Simulation summary

SrYCuS3 (Pnma); r2SCAN meta-GGA; formation energy -2.0 eV atom⁻¹
LaNbVO₆ (C2, no. 5); r2SCAN+U; formation energy -3.1 eV atom⁻¹
Y8PdGe3Te4 (R-3m); r2SCAN+rVV10; formation energy -1.3 eV atom⁻¹
NdCu₉Sn₄ (I4/mcm, no. 140); r2SCAN meta-GGA; formation energy -0.2 eV atom⁻¹
Ti₂RuRh (Fm3̄m, no. 225); r2SCAN meta-GGA; formation energy -0.8 eV atom⁻¹
CoPt₅ (C2/m, no. 12); r2SCAN meta-GGA; formation energy -0.1 eV atom⁻¹
Fr₃AuSn₄ (Pmmn, no. 59); r2SCAN meta-GGA; formation energy -0.4 eV atom⁻¹
FeOF (P2₁, no. 4); r2SCAN+U; formation energy -2.1 eV atom⁻¹
TiTa₂Rh₅ (Pbam, no. 55); r2SCAN meta-GGA; formation energy -0.7 eV atom⁻¹
KPbGeBr₅ (C2/c, no. 15); r2SCAN+rVV10; formation energy -1.1 eV atom⁻¹
La₅Sb₂AsN (P4/mmm, no. 123); r2SCAN+rVV10; formation energy -1.4 eV atom⁻¹
VN3S2Br2 (P-1); r2SCAN+rVV10; formation energy -0.2 eV atom⁻¹
La₃Au₂Ga₄ (C2/m, no. 12); r2SCAN meta-GGA; formation energy -0.8 eV atom⁻¹
HgFeF₆ (P1̄, no. 2); r2SCAN+U; formation energy -1.9 eV atom⁻¹
La3Ag2N (Cmmm); r2SCAN meta-GGA; formation energy -0.7 eV atom⁻¹
Ru₃Sn₂S₂ (R3̄m, no. 166); r2SCAN meta-GGA; formation energy -0.3 eV atom⁻¹
KNiScCl₆ (P312, no. 149); r2SCAN+U+rVV10; formation energy -1.9 eV atom⁻¹
BeGeAs₂ (I4̄2d, no. 122); r2SCAN meta-GGA; formation energy -0.2 eV atom⁻¹
CsAgGa₂Cl₈ (P3̄, no. 147); r2SCAN+rVV10; formation energy -1.5 eV atom⁻¹
CuAuZn4 (C2/m); r2SCAN meta-GGA; formation energy -0.1 eV atom⁻¹
Rb₂Pr₂USe₆ (C2/m, no. 12); r2SCAN+rVV10; formation energy -1.9 eV atom⁻¹
NaCaCeBr6 (P-31c); r2SCAN+U; formation energy -2.2 eV atom⁻¹
VNi₁₄Ga (P4/mmm, no. 123); r2SCAN meta-GGA; formation energy -0.1 eV atom⁻¹
Li4NiPtO6 (C2); r2SCAN+U; formation energy -1.6 eV atom⁻¹